With DFT (r2SCAN), we obtain for tetragonal Ni5Cu2Ga (space group I4/mmm) an occupation n_3d per Ni atom of 8.9, an EF-referenced center of mass of the occupied Ni 3d partial DOS of -1.89 eV, an occupation n_3d per Cu atom of 9.7, an EF-referenced center of mass of the occupied Cu 3d partial DOS of -2.93 eV, an occupation n_4s per Ga atom of 1.3 and an EF-referenced center of mass of the occupied Ga 4s partial DOS of -7.67 eV.

Calculations on monoclinic Ba3Pd4Ag2 (space group C2/m) with DFT (r2SCAN) yield an occupation n_5p per Ba atom of 6.0, an EF-referenced center of mass of the occupied Ba 5p partial DOS of -13.54 eV, an occupation n_4d per Pd atom of 9.6, an EF-referenced center of mass of the occupied Pd 4d partial DOS of -2.26 eV, an occupation n_4d per Ag atom of 9.9 and an EF-referenced center of mass of the occupied Ag 4d partial DOS of -4.79 eV.